Calculated properties

formula & space group & case & functional & remark & nearest-neighbour Ba–P distance, charge state +2 [angstrom] & Ba displacement from the ideal lattice site, charge state +2 [angstrom] \\
\hline
ordered In$_{0.25}$Al$_{0.75}$P & P$\bar{4}$3m & Ba incorporated on the In sublattice (Ba$_{\mathrm{In}}$), alloy with ordered site occupancies & HSE06 & this charge state isn't settled & 2.95 & 0.87 \\